Computed values

Task: estimate the DFT (r2SCAN) result for Al(Hf)-H(i) in monoclinic hafnium(IV) oxide (P21/c) (μ_tot(q = +1) = 1 μB, μ_tot(q = 0) = 0 μB) (remark: the same atoms are lower as another defect; one charge would lose its carrier to a band; the host itself traps this carrier about as well; this method missed its lab check).
Answer: donor level (+1/0) above Ev -0.08 eV and donor level (+1/0) below Ec 4.67 eV